First-principles data

At the WC level, Mg_Pd in L12 PdCu₃ [Pm3̄m] (1 in 8) (remark: doubtful: it includes the strain energy of another functional's geometry) shows a substitution energy E_sub of 0.0 eV.

At the GGA-PBEsol level, Al_Si (next to 6 Pt and 3 Zr) in Zr₃Pt₄Si₄ [C2/m] (1 in 12) (remark: doubtful: it relaxed to a cell whose proportions differ from the given one's by over 8%) shows a substitution energy E_sub of 0.0 eV.

According to optPBE-vdW, Ti_Bi (site 1 of 2) in Bi₃Se₄ [R3̄m] (1 in 12) (remark: doubtful: it includes the strain energy of another functional's geometry) has a substitution energy E_sub of -0.8 eV.

According to r2SCAN+D3(BJ), Si_Ga (site 5 of 6) in In₂Ga₆P₇As [R3m] (1 in 18) has a substitution energy E_sub of 1.7 eV.

At the PET-OMAD-S (machine-learned potential) level, Te_Cl (site 1 of 2) in Zr₆NiCl₁₅ [Im3̄m] (1 in 30) shows a substitution energy E_sub of 2.2 eV.

According to LDA, Au_Sb (next to 6 Se) in Sb₂Se₂Te [R3m] (1 in 14) (remark: doubtful: it includes the strain energy of another functional's geometry) has a substitution energy E_sub of 1.4 eV.

According to HSE, In_Hg in AgCuHgSiSe₄ [I4̄] (1 in 4) (remark: doubtful: it includes the strain energy of another functional's geometry) has a substitution energy E_sub of 0.1 eV.

At the HSE level, Fe_Ni in shandite-type Ni₃In₂Se₂ (1 in 12) (remark: doubtful: the cells may be in different spin or electronic states, so their differences needn't come from the stated change) shows a substitution energy E_sub of 0.1 eV.

According to r2SCAN+D3(BJ), Cr substituting for Ge in GeS2 [P42/nmc] (1 in 8) has a substitution energy E_sub of -0.1 eV.

According to HSE, Ti substituting for Ta (site 1 of 2) in Ta2NbVO10 [Amm2] (1 in 4) (remark: doubtful: it includes the strain energy of another functional's geometry) has a substitution energy E_sub of 2.4 eV.

At the BEEF-vdW level, Te_I in BaH₄O₂I₂ [C2/c] (1 in 8) (remark: doubtful: it includes the strain energy of another functional's geometry) shows a substitution energy E_sub of 2.3 eV.

At the GGA-PBEsol level, Mo_Al in double perovskite Sr₂AlNbO₆ (1 in 4) shows a substitution energy E_sub of 4.3 eV.

According to r2SCAN+D3(BJ)-ATM, Cd_In in InAl₄P₅ [I4̄m2] (1 in 5) (remark: doubtful: it includes the strain energy of another functional's geometry) has a substitution energy E_sub of 1.4 eV.

At the MACE-MPA-0 (machine-learned potential) level, Si_Cr (6-fold site) in C14 TiCr₂ [P6₃/mmc] (1 in 24) shows a substitution energy E_sub of -1.7 eV.

According to GGA-PBEsol, Al substituting for Ni in NiSi [Pmmn] (1 in 16) has a substitution energy E_sub of 2.4 eV.

At the PET-OMat-S (machine-learned potential) level, Sb_Cu in Pt₇Cu [Fm3̄m] (1 in 4) shows a substitution energy E_sub of -0.2 eV.

According to PET-OMat-S (machine-learned potential), P substituting for Se in W2SeTe3 [P-3m1] (1 in 8) (remark: doubtful: it includes the strain energy of another functional's geometry) has a substitution energy E_sub of 0.9 eV.

According to HSE06+D3(BJ), Bi_Te (site 1 of 5) in Hf₃ZrSe₃Te₅ [P3m1] (1 in 20) has a substitution energy E_sub of 1.7 eV.

At the r2SCAN+SOC level, Hf_Ti (site 1 of 2) in D024 TiPd₃ [P6₃/mmc] (1 in 12) (remark: doubtful: it includes the strain energy of another functional's geometry) shows a substitution energy E_sub of -0.8 eV.

At the GGA-PBEsol level, Ni_Ge in hexagonal-diamond Ge (1 in 48) (remark: doubtful) shows a substitution energy E_sub of 0.9 eV.

According to PET-MAD-S 1.6+D3(BJ) (machine-learned potential), As_Se (6-fold site) in Sc₂Se₃ [R3̄m] (1 in 21) has a substitution energy E_sub of 1.5 eV.

According to r²SCAN, Ta_Nb in Nb₂In [I4/mmm] (1 in 18) has a substitution energy E_sub of 0.2 eV.

According to r2SCAN+SOC, Ta_Lu in LuCo₂Ge₂ [I4/mmm] (1 in 5) has a substitution energy E_sub of 2.8 eV.

At the r²SCAN level, Ti substituting for Ta (site 1 of 2) in Ta4Mo3 [R-3m] (1 in 16) shows a substitution energy E_sub of 0.2 eV.